zinc-blende GaSb [F-43m], (001) in-plane biaxial strain of +3% by RPBE+D3 => strain energy per atom 11.94 meV atom⁻¹, mean in-plane stress (negative in compression) 2.101 GPa
ZnSiO3 [R32], +1% biaxial strain in the (0001) plane by HSE06@PBE => calculated minimum direct energy gap 5.577 eV